1. Ta5Ti3Si8 (Cm): LAK (remark: doubtful: it includes the strain energy of another functional's geometry) energy of mixing from TiSi and TaSi in the Pnma structure -21.24 meV/atom